Calculated properties

With DFT (r2SCAN), we obtain for the Li–Fe complex (Li(i)–Fe(Ga)) in beta-Ga2O3 [C2/m] (in its lowest form at each charge) (remark: not checked against measurements) a defect relaxation volume in charge state +1 at EF = E_VBM of 7.8 Å³ and a relaxation volume for q = +1, EF at the CBM of 15.0 Å³. Calculations on the reaction N-H* + MoCl5 → N-MoCl4* + HCl (first ligand exchange) on beta-Si3N4 (0001) surface, 6.0 NH2/nm² + 6.0 NH/nm² (1.50 nm² cell) with HSE06-D3(BJ)//r2SCAN+rVV10 with a ωB97M-V cluster correction (remark: r2SCAN+rVV10 missed its lab check on barriers; a lower path may exist) yield an activation energy (largest minimum-to-saddle rise) of 0.39 eV and a transition-state energy relative to the separated reactants of -1.06 eV. Calculations on the reaction Si3H8* → SiH3SiH2* + SiH3* on Si-terminated CoSi2(111) precovered with 2.7 Me-amd per nm² (1.49 nm² cell, Me-amd: N,N'-dimethylacetamidinate) with RPBE//rev-vdW-DF2 (remark: the layer rearranges into a higher form than its reference, and a lower one may exist; the layer has a lower arrangement that the search missed; the barrier may be too high, as the path starts above the reactants' lowest state) yield an activation energy of the reverse reaction from the separately adsorbed products of 2.37 eV. Calculations on a Cr substitutional on Al in tetragonal ordered Ga0.5Al0.5Sb [P-4m2] (an ordered alloy) with hybrid DFT (HSE06) (remark: spin-orbit coupling matters here, and is left out; less sure for a partly filled d or f shell; a charge may not be stable; this method missed its lab check) yield a (+/0) thermodynamic transition level above the valence band edge of 0.02 eV, a (+/0) thermodynamic transition level below the conduction band edge of 1.07 eV, a (-/2-) thermodynamic transition level above the valence band edge of 1.04 eV and a (-/2-) thermodynamic transition level below the conduction band edge of 0.05 eV. Calculations on the Mn–Mg complex (Mn(Ga)–Mg(Ga)) in α-GaN (charge -1, spin 2, about Cs symmetry, nucleus: Mg with 4 N at 2.03 to 2.09 Å, part of the defect, 3.13 Å from the atom with the most spin) with DD-PBE0 on HSE06 geometries (remark: the isotropic part lacks core polarization) yield a ²⁵Mg isotropic hyperfine coupling constant of -0.44 MHz and an anisotropic ²⁵Mg hyperfine coupling constant b (A∥ = a + 2b) of -0.15 MHz. Calculations on an ordered alloy formed by replacing 1 out of every 16 Mo atoms with La in Mo [Im-3m] (neutral Mo15La cell of symmetry Pm-3m, in tension along [100], other stresses relaxed) with DFT (r2SCAN) yield a separation of the neighboring molybdenum atoms pulled apart most under tensile loading to 10% strain of 3.668 angstrom, a separation of the neighboring molybdenum atoms pulled apart most under tensile loading to 10.5% strain of 3.704 angstrom, a separation of the neighboring molybdenum atoms pulled apart most under tensile loading to 11.2% strain of 3.752 angstrom, a separation of the neighboring molybdenum atoms pulled apart most under tensile loading to 11.9% strain of 3.791 angstrom and a separation of the neighboring molybdenum atoms pulled apart most under tensile loading to 12.5% strain of 3.838 angstrom. Calculations on Mg on Hf's site next to Ti on Hf's site in monoclinic HfO2 [P21/c] (charge -1, spin 1/2, about C1 symmetry, nucleus: O with 2 Hf at 2.01 to 2.02 Å and 1 Mg at 2.09 Å, 2.7 Å from the atom with the most spin) with r2SCAN on HSE06 geometries (remark: this charge is never the stable one) yield an e²qQ/h for ¹⁷O of 1.49 MHz and a N↑ − N↓ in the atom's Voronoi cell of 0.071 electrons. Calculations on HCOOH* → COOH* + H* on Ru(0001) precovered with 5.9 Cl/nm² (1.02 nm² cell) with rev-vdW-DF2 (remark: this method missed its lab check on clean surfaces' barriers; any barrier to entering the layer is left out) yield a saddle-point energy with respect to the gaseous reactant of -0.09 eV. Calculations on AlAs (F-43m) with Mg on 1.56% of the Al sites (3.4×10²⁰ cm⁻³) (periodic array of neutral dopants, at the undoped r2SCAN lattice, no spin-orbit coupling) with DFT (r2SCAN) (remark: not checked against measurements) yield a valence band maximum relative to the Fermi level of 0.082 eV and a conduction band minimum relative to the Fermi level of 1.859 eV. Calculations on O_i in amorphous InGaZnO4 (charge -2, as an oxide ion, with O bonded to Ga at 1.97 Å, Zn at 2.08 Å, In at 2.11 Å, In at 2.14 Å) with DFT (r2SCAN) (remark: a learned potential made the glass) yield an ω_max of the defect (harmonic, host fixed) of 524 cm⁻¹ and a Bader partial charge on that oxygen of -1.29 e. With LAK on r2SCAN geometries, we obtain for a Zn atom (bonded to 4 O; 3.84 Å from the defect) at an O vacancy holding one H (charge -1; as H on metal; the missing O was bonded to 2 Ga and 1 Zn; nearest metals Ga at 1.4 Å, Ga at 2.0 Å, Zn at 2.0 Å, Ga at 3.3 Å and Ga at 3.5 Å) in a-GaZnO (Ga:Zn = 1:1) (remark: such values missed their lab check; a learned potential made the glass; metals trap two of the electrons; includes a lasting rearrangement of the glass) a ⁶⁷Zn NQCC (C_Q) of 27.8 MHz. Calculations on an O atom (of a hydroxyl; neighbours In at 2.22 Å (which has 6 O), In at 2.24 Å (5 O), In at 2.41 Å (4 O); H at 0.989 Å; 0.99 Å from the defect) at interstitial H (charge -1; as a hydroxyl; nearest metals Ga at 2.4 Å, In at 2.5 Å, In at 2.6 Å, In at 2.6 Å and In at 2.9 Å) in a-InGaO (In:Ga = 2:1) with LAK ΔSCF on r2SCAN geometries (remark: a learned potential made the glass; it may ionize in a larger cell; metals trap two of the electrons, and in HSE06 such forms are almost never as stable as charge +1; without the cell's charged background, about 0.2 eV higher per unit of positive charge) yield an O 1s chemical shift in binding energy, referenced to the average of all O sites in the defect-free film of 1.17 eV.